| crystal | space group | functional | ε_elec from r2SCAN |
|---|---|---|---|
| Ba2NbO3N | No. 63 | DFT (r2SCAN) | 5.92 |